Sc2PCl2I, two-dimensional structure by HSE => electron affinity 3.23 eV
CoNiCu4 (R-3m), point defect Ni_Co^{0}, cell size N_atoms = 24 by GGA-PBE => mean outward shift of the defect site's first shell of neighbours -0.009 Å, largest shift of a host atom 0.009 Å
MgNiF4 (Cmmm) by GGA-PBE (remark: doubtful) => lowest optical phonon at the zone centre (negative if imaginary) 80.79 cm⁻¹
wurtzite AlN (P63mc), (11-20) surface, 6.2 Å film by revPBE => ionization potential 5.72 eV [experiment: AlN (P63mc): ionisation energy = 9.5 eV (air-exposed epitaxial film, unchanged after sputter and anneal, synchrotron ARUPS)]
TiNbO4 (Imm2), (100) facet, 5.9-Å-thick slab by r²SCAN (remark: doubtful: the average over energy may be far from the value at the Fermi level itself, and can even change the other way) => density of states within about 0.2 eV of the Fermi level 0.545 states/eV per atom
MoCo2B4 (Immm), (001) facet, 6.2-Å-thick slab by GGA-PBEsol => work function 5.17 eV
GeSi2N4 (P2_1/m), (010) facet, 5.9-Å-thick slab by DFT-LDA => computed smallest direct gap 1.666 eV
SnGeO4 (Cmmm), (100) facet, 6.5-Å-thick slab by GGA-PBEsol => surface energy 1.01 J/m2